With EAM (force field), we obtain for Cu1 Pd4 (space group Fmmm, #69) a compression modulus of 177 GPa.

Calculations on Ba-site La in Ba2 In1 Mg6 (space group C2/m, #12) (1 out of 8) with GGA-PBEsol yield an electronic density of states near the Fermi level (within about 0.4 eV) of 0.661 states/eV per atom.

With vdW-DF2, we obtain for the (100) surface of Nb4WGe3 (space group I4/mcm) (10.0 Å film) an electronic density of states near the Fermi level (within about 0.2 eV) of 0.776 states/eV per atom.

Calculations on Co1 Fe4 Ge1 Mn6 (space group Amm2, #38) with PET-OMat-S (machine-learned potential) yield a V/N of 11.6 Å3/atom.

With HSE, we obtain for LaYMg6 (space group P4/mmm) an electronic density of states near the Fermi level (within about 0.4 eV) of 0.407 states/eV per atom, a Hill-averaged shear modulus GH of 27.03 GPa, a VRH-averaged elastic modulus E of 66.07 GPa, an elastic tensor component C11 of 85.33 GPa, an elastic tensor component C12 of 3.51 GPa and an elastic tensor component C13 of 30.48 GPa.

Calculations on the (110) surface of Ru2GeSi (space group Fm-3m) (4.2 Å film) with HSE (remark: doubtful: it includes the strain energy of another functional's geometry) yield a specific surface energy of 1.82 J/m².

With HSE, we obtain for the (010) surface of Ti3Ir2NiInAl2 (space group Amm2) (6.2 Å film) (remark: doubtful: it includes the strain energy of another functional's geometry) a specific surface energy of 2.88 J/m².

Calculations on Au substituting for Pd (next to 2 Ga, 2 In and 7 Pd) in Pd8InGa2 (space group Immm) (1 in 24) with MACE-MPA-0 (machine-learned potential) yield a substitutional energy of 0.19 eV.

Calculations on the (001) surface of La4YSe5 (space group I4/m) (6.0 Å film) with r2SCAN+SOC yield an electronic density of states near the Fermi level (within about 0.2 eV) of 0.414 states/eV per atom.

With DFT-LDA, we obtain for Ca3Ni2Sn4 (space group C2/m) an electronic density of states near the Fermi level (within about 0.2 eV) of 0.557 states/eV per atom.

With DFT-LDA, we obtain for the B2 Ba1 Co2(101) surface (space group I4/mmm, #139) (13.7-Å-thick slab) an electronic density of states near the Fermi level (within about 0.2 eV) of 0.483 states/eV per atom.

Calculations on Al substituting for As (site 2 of 3) in La2Co3CuAs4 (space group P-4m2) (5% Al) with PBEsol+DMFT yield a largest persistent d-electron local moment in the paramagnet of 0.834 μB and a largest instantaneous d-electron local moment of 1.568 μB.

With HSE, we obtain for a neutral Na vacancy (site 2 of 3) in F6 Hg1 Na3 (space group R3, #146) (30-atom supercell, elemental reference states) (remark: doubtful: it includes the strain energy of another functional's geometry) a formation enthalpy of 6.64 eV.

Calculations on a neutral S vacancy (site 5 of 6) in S6 Ta3 Te2 W1 (space group P1, #1) (24-atom supercell, elemental reference states) with MS-PBEl (remark: doubtful: it includes the strain energy of another functional's geometry) yield a formation enthalpy of 3.29 eV.

With r²SCAN, we obtain for Pt-site Cu (site 2 of 3) in Pt1 S1 (space group P42/m, #84) (1 out of 16) a unit-cell parameter a of 6.453 angstrom, a lattice constant c of 6.611 angstrom, an avg. dopant–NN distance (4 neighbors) of 2.354 angstrom and a lattice volume change on a per-atom basis of 0.013 %.

Calculations on a 2D form of Cl1 Li1 O2 (space group P42/ncm, #138) (2 ML) with HSE12s yield an ionization energy of 6.01 eV.

Calculations on P1 Si1 Te2 Y4 (space group P2/m, #10) with GGA-PBEsol yield an electronic density of states near the Fermi level (within about 0.4 eV) of 0.283 states/eV per atom.

Calculations on the (001) surface of SrSnF6 (space group Fm-3m) (4.4 Å film) with HSE yield a specific surface energy of 0.31 J/m².

With MACE-MPA-0 (machine-learned potential), we obtain for Co1 Cu1 In1 Nb1 (space group F-43m, #216) a Hill-averaged shear modulus GH of 54.75 GPa, a VRH-averaged elastic modulus E of 148.5 GPa, an elastic tensor component C11 of 211.5 GPa, an elastic tensor component C12 of 151.9 GPa, an elastic tensor component C44 of 82.23 GPa and a Poisson's ratio (Voigt–Reuss–Hill average) of 0.356.

With GGA-PBEsol, we obtain for Pd1 Pt3 Sn8 (space group Pm-3m, #221) a Hill-averaged shear modulus GH of 30.47 GPa, a VRH-averaged elastic modulus E of 83.35 GPa, a maximum phonon frequency at Γ (simulation cell) of 177.1 1/cm, an E_mix (ref. PtSn2 and PdSn2, both Fm-3m) of 2.576 meV/atom, a Poisson's ratio (Voigt–Reuss–Hill average) of 0.368 and a longitudinal wave velocity of the polycrystalline aggregate of 3.796 km/s.

Calculations on Cs2 H1 Sb1 Zn1 (space group P21/m, #11) with GGA-PBEsol yield a formation energy from the elements of -0.34 eV per atom.

Calculations on Fe2PdNi2 (space group P4/mbm) with MACE-MPA-0 (machine-learned potential) yield a formation energy from the elements of 0.01 eV per atom.

With HSE, we obtain for Si-site Zn in Si2 Ti1 (space group P3212, #153) (1 out of 18) an electronic density of states near the Fermi level (within about 0.4 eV) of 0.363 states/eV per atom.

Calculations on In1 O2 Ti4 Zn1 (space group P-6m2, #187) with v2-sregTM yield an electronic density of states near the Fermi level (within about 0.4 eV) of 0.678 states/eV per atom.